Calculated properties

MACE-MPA-0 (machine-learned potential) predicts that SnSi3O8 (space group Immm) ((010) in-plane biaxial strain of -1.5%) has a volume of 9.0 Å³ per atom.

PBEsol+D3(BJ) gives Zn4SSe2Te (space group P3m1) a volume of 22.1 Å³ per atom.